First-principles data

crystal, theory, closest atomic contact across the interface [angstrom], dipole-induced potential shift at the interface [eV]
Pm-3m YPt3(100) on Cmc21 SrBi2Ta2O9(100), r2SCAN+rVV10, 2.27, -1.80